Task: estimate the PBEsol ΔSCF on r2SCAN+rVV10 geometries result for a Zn atom (bonded to 2 C, and to O of the surface) of intact adsorbed ZnMe2 on amorphous InGaZnO4 with 6.9 OH per nm² (coverage 0.86 per nm²) (remark: its lab check passed, but had no case like this; one small patch, and a learned potential made the glass; the surface is metastable, as it has a lower form; its calibration, in a metal, may not carry over).
Answer: Zn 2p3/2 binding energy (referenced to the vacuum level of the adsorbate-free surface, calibrated to one measured line) 1026.38 eV